{"compound": "SrCu2AlSe4", "space_group": "I-42m", "method": "r²SCAN", "intraband plasma frequency [eV]": 1.93, "root mean square (RMS) electron velocity on the Fermi surface [×10⁵ m/s]": 2.55, "resistivity–mean free path product (ρλ) [×10⁻¹⁶ Ω m²]": 38.0, "minimum plasma frequency [eV]": 1.59, "largest principal plasma frequency [eV]": 2.08, "product of resistivity and electron mean free path along the most favourable axis [×10⁻¹⁶ Ω m²]": 33.0}
{"compound": "SrZn3", "space_group": "Pmmn", "method": "r²SCAN", "intraband plasma frequency [eV]": 5.37, "root mean square (RMS) electron velocity on the Fermi surface [×10⁵ m/s]": 7.98, "resistivity–mean free path product (ρλ) [×10⁻¹⁶ Ω m²]": 14.7, "minimum plasma frequency [eV]": 2.63, "largest principal plasma frequency [eV]": 6.44, "product of resistivity and electron mean free path along the most favourable axis [×10⁻¹⁶ Ω m²]": 11.0}
{"compound": "La2NiSnN", "space_group": "P21/m", "method": "r²SCAN", "intraband plasma frequency [eV]": 2.02, "root mean square (RMS) electron velocity on the Fermi surface [×10⁵ m/s]": 3.21, "resistivity–mean free path product (ρλ) [×10⁻¹⁶ Ω m²]": 41.8, "minimum plasma frequency [eV]": 0.88, "largest principal plasma frequency [eV]": 3.08, "product of resistivity and electron mean free path along the most favourable axis [×10⁻¹⁶ Ω m²]": 19.1}
{"compound": "Ba2SrPd9", "space_group": "R-3m", "method": "r²SCAN", "intraband plasma frequency [eV]": 2.53, "root mean square (RMS) electron velocity on the Fermi surface [×10⁵ m/s]": 2.48, "resistivity–mean free path product (ρλ) [×10⁻¹⁶ Ω m²]": 24.7, "minimum plasma frequency [eV]": 1.97, "largest principal plasma frequency [eV]": 2.77, "product of resistivity and electron mean free path along the most favourable axis [×10⁻¹⁶ Ω m²]": 21.4}
{"compound": "LaMg4In2", "space_group": "P42/mnm", "method": "r²SCAN", "intraband plasma frequency [eV]": 3.44, "root mean square (RMS) electron velocity on the Fermi surface [×10⁵ m/s]": 4.53, "resistivity–mean free path product (ρλ) [×10⁻¹⁶ Ω m²]": 20.2, "minimum plasma frequency [eV]": 3.43, "largest principal plasma frequency [eV]": 3.48, "product of resistivity and electron mean free path along the most favourable axis [×10⁻¹⁶ Ω m²]": 19.9}
{"compound": "FeRh2Se4", "space_group": "Cm", "method": "r²SCAN", "intraband plasma frequency [eV]": 0.79, "root mean square (RMS) electron velocity on the Fermi surface [×10⁵ m/s]": 1.48, "resistivity–mean free path product (ρλ) [×10⁻¹⁶ Ω m²]": 132, "minimum plasma frequency [eV]": 0.65, "largest principal plasma frequency [eV]": 0.92, "product of resistivity and electron mean free path along the most favourable axis [×10⁻¹⁶ Ω m²]": 95.7}
{"compound": "Y6GeSi2Se3", "space_group": "C2/m", "method": "r²SCAN", "intraband plasma frequency [eV]": 2.03, "root mean square (RMS) electron velocity on the Fermi surface [×10⁵ m/s]": 5.36, "resistivity–mean free path product (ρλ) [×10⁻¹⁶ Ω m²]": 66.6, "minimum plasma frequency [eV]": 1.80, "largest principal plasma frequency [eV]": 2.17, "product of resistivity and electron mean free path along the most favourable axis [×10⁻¹⁶ Ω m²]": 58.7}
{"compound": "BaPdZnSb2", "space_group": "P4/nmm", "method": "r2SCAN+rVV10", "intraband plasma frequency [eV]": 2.90, "root mean square (RMS) electron velocity on the Fermi surface [×10⁵ m/s]": 5.37, "resistivity–mean free path product (ρλ) [×10⁻¹⁶ Ω m²]": 35.3, "minimum plasma frequency [eV]": 1.98, "largest principal plasma frequency [eV]": 3.26, "product of resistivity and electron mean free path along the most favourable axis [×10⁻¹⁶ Ω m²]": 29.8}
{"compound": "Zr4Re2N", "space_group": "Fd-3m", "method": "r²SCAN", "intraband plasma frequency [eV]": 2.25, "root mean square (RMS) electron velocity on the Fermi surface [×10⁵ m/s]": 2.27, "resistivity–mean free path product (ρλ) [×10⁻¹⁶ Ω m²]": 24.1}
{"compound": "Cu2InGa2", "space_group": "P63/mmc", "method": "r²SCAN", "intraband plasma frequency [eV]": 7.36, "root mean square (RMS) electron velocity on the Fermi surface [×10⁵ m/s]": 9.77, "resistivity–mean free path product (ρλ) [×10⁻¹⁶ Ω m²]": 9.49, "minimum plasma frequency [eV]": 6.63, "largest principal plasma frequency [eV]": 7.69, "product of resistivity and electron mean free path along the most favourable axis [×10⁻¹⁶ Ω m²]": 8.99}
{"compound": "Ca2Pd2Au15", "space_group": "R-3m", "method": "r²SCAN", "intraband plasma frequency [eV]": 5.37, "root mean square (RMS) electron velocity on the Fermi surface [×10⁵ m/s]": 8.79, "resistivity–mean free path product (ρλ) [×10⁻¹⁶ Ω m²]": 15.7, "minimum plasma frequency [eV]": 4.97, "largest principal plasma frequency [eV]": 6.11, "product of resistivity and electron mean free path along the most favourable axis [×10⁻¹⁶ Ω m²]": 12.3}
{"compound": "LaScCu2", "space_group": "P4/mmm", "method": "r²SCAN", "intraband plasma frequency [eV]": 4.91, "root mean square (RMS) electron velocity on the Fermi surface [×10⁵ m/s]": 4.97, "resistivity–mean free path product (ρλ) [×10⁻¹⁶ Ω m²]": 10.6, "minimum plasma frequency [eV]": 4.28, "largest principal plasma frequency [eV]": 5.20, "product of resistivity and electron mean free path along the most favourable axis [×10⁻¹⁶ Ω m²]": 9.59}
{"compound": "La6Ga2N", "space_group": "C2/m", "method": "r²SCAN", "intraband plasma frequency [eV]": 2.33, "root mean square (RMS) electron velocity on the Fermi surface [×10⁵ m/s]": 3.26, "resistivity–mean free path product (ρλ) [×10⁻¹⁶ Ω m²]": 32.7, "minimum plasma frequency [eV]": 2.14, "largest principal plasma frequency [eV]": 2.57, "product of resistivity and electron mean free path along the most favourable axis [×10⁻¹⁶ Ω m²]": 27.7}
{"compound": "Sr2CaRh4As3", "space_group": "P-4m2", "method": "r²SCAN", "intraband plasma frequency [eV]": 2.57, "root mean square (RMS) electron velocity on the Fermi surface [×10⁵ m/s]": 3.62, "resistivity–mean free path product (ρλ) [×10⁻¹⁶ Ω m²]": 28.9, "minimum plasma frequency [eV]": 2.41, "largest principal plasma frequency [eV]": 2.87, "product of resistivity and electron mean free path along the most favourable axis [×10⁻¹⁶ Ω m²]": 24.0}
{"compound": "Y6GeAs2Te3", "space_group": "C2/m", "method": "r2SCAN+rVV10", "intraband plasma frequency [eV]": 3.72, "root mean square (RMS) electron velocity on the Fermi surface [×10⁵ m/s]": 6.70, "resistivity–mean free path product (ρλ) [×10⁻¹⁶ Ω m²]": 24.9, "minimum plasma frequency [eV]": 3.10, "largest principal plasma frequency [eV]": 4.07, "product of resistivity and electron mean free path along the most favourable axis [×10⁻¹⁶ Ω m²]": 20.8}
{"compound": "Ti5Ru4Zn", "space_group": "P4/mmm", "method": "r²SCAN", "intraband plasma frequency [eV]": 2.68, "root mean square (RMS) electron velocity on the Fermi surface [×10⁵ m/s]": 4.24, "resistivity–mean free path product (ρλ) [×10⁻¹⁶ Ω m²]": 32.6, "minimum plasma frequency [eV]": 1.96, "largest principal plasma frequency [eV]": 2.98, "product of resistivity and electron mean free path along the most favourable axis [×10⁻¹⁶ Ω m²]": 28.8}